{"formula": "LaCu2GaSn", "sg": "P4/nmm", "xc": "HSE06", "N(E) within ~0.4 eV of E_F [states/eV per atom]": 0.356}
{"formula": "TiMoC2", "sg": "R3m", "case": "Si dopant on a C site (Si_C) (site 2 of 2), 3.85% Si-doped", "xc": "r2SCAN", "N(E) within ~0.4 eV of E_F [states/eV per atom]": 0.103}
{"formula": "CoAsS (cobalt arsenic sulfide)", "sg": "Pmn21", "case": "Cl dopant on a S site (Cl_S), 1 of 8 replaced", "xc": "PBEsol", "N(E) within ~0.4 eV of E_F [states/eV per atom]": 0.324}
{"formula": "Mo2V2S5Te3", "sg": "P3m1", "case": "neutral Mo vacancy (Vac_Mo) (next to 6 S), 36-atom supercell", "xc": "HSE06", "N(E) within ~0.4 eV of E_F [states/eV per atom]": 0.242, "DOS spin polarization near E_F [%]": 12.64, "total spin moment m_s of the cell [μ_B]": 6.263, "maximum local spin moment [μ_B]": 1.266}
{"formula": "ordered Hf0.5Ti1.5Pd", "sg": "P4mm", "case": "neutral Hf-on-Ti antisite (Hf_Ti) (site 1 of 3), 24-atom supercell", "xc": "HSE06", "N(E) within ~0.4 eV of E_F [states/eV per atom]": 0.523}
{"formula": "La2RuNi3As4", "sg": "C222", "xc": "HISS", "N(E) within ~0.4 eV of E_F [states/eV per atom]": 0.352}
{"formula": "Y5CS5", "sg": "P-1", "case": "neutral C self-interstitial (C_i), 33-atom supercell", "xc": "r2SCAN+SOC", "N(E) within ~0.4 eV of E_F [states/eV per atom]": 0.138}
{"formula": "Y4PtGa3", "sg": "Cm", "xc": "PBEsol", "remark": "doubtful: it relaxed to a cell whose proportions differ from the given one's by over 8%", "N(E) within ~0.4 eV of E_F [states/eV per atom]": 0.814}
{"formula": "B20 nickel monosilicide", "sg": "P213", "case": "Co dopant on a Ni site (Co_Ni), 6.25% Co-doped", "xc": "LDA", "N(E) within ~0.4 eV of E_F [states/eV per atom]": 0.350}
{"formula": "TiWCoPt", "sg": "Pmmm", "case": "neutral Ti vacancy, 32-atom cell", "xc": "N12", "N(E) within ~0.4 eV of E_F [states/eV per atom]": 1.002}
{"formula": "permingeatite (Cu3SbSe4)", "xc": "r2SCAN+rVV10", "N(E) within ~0.4 eV of E_F [states/eV per atom]": 0.331}
{"formula": "La6NSe3S2", "sg": "C2/m", "case": "neutral S self-interstitial (S_i), 36-atom supercell", "xc": "SCAN+rVV10", "N(E) within ~0.4 eV of E_F [states/eV per atom]": 0.382}
{"formula": "TaW2Sn", "sg": "Ama2", "xc": "HSE06", "N(E) within ~0.4 eV of E_F [states/eV per atom]": 0.349}
{"formula": "Zr4CoNi3", "sg": "Pmm2", "case": "W dopant on a Zr site (W_Zr) (next to 4 Co and 3 Ni), 1 of 16 replaced", "xc": "PBEsol", "N(E) within ~0.4 eV of E_F [states/eV per atom]": 0.773}
{"formula": "Ca2IrInN", "sg": "P4/mmm", "case": "Al dopant on an In site (Al_In), 1 of 6 replaced", "xc": "PBEsol", "N(E) within ~0.4 eV of E_F [states/eV per atom]": 0.441}
{"formula": "TaCrGa", "sg": "C2/m", "case": "Mn dopant on a Cr site (Mn_Cr), 1 of 12 replaced", "xc": "HSE12", "N(E) within ~0.4 eV of E_F [states/eV per atom]": 0.330}